Formula & Space group & Method & m$_h$* (∥ b) [mₑ] & Hole mass along the a-axis [mₑ] \\
\hline
Na$_3$AlB$_4$O$_9$ & P2$_1$/m & r2SCAN & 2.2 & 28 \\